- transition state of the gas-phase protolysis Al(CH3CH(CH3)O)(CH3)2 + HCl → Al(CH3CH(CH3)O)(CH3)Cl + CH4, reaction path with spin multiplicity 1: ωB97X-D3(BJ) Al···C separation in the bond undergoing cleavage 2.04 Å, bond order (Mayer) of the Al–C bond undergoing cleavage 0.84, H···Cl separation in the bond undergoing cleavage 1.42 Å, bond order (Mayer) of the H–Cl bond undergoing cleavage 0.65, d(Al–Cl) of the forming bond 2.50 Å, MBO(Al···Cl) for the bond being formed 0.43
- full-Heusler Ni2NbGa, r²SCAN geometry: r²SCAN + SOC + Boltzmann transport with a constant mean free path (remark: the same calculation in r2SCAN missed its lab check; the lattice has imaginary phonons at 295 K in one or more functionals) initial slope dρ_H/dB of the ordinary Hall resistivity at 295 K (negative if electron-like) 3.01 ×10⁻¹⁰ m³/C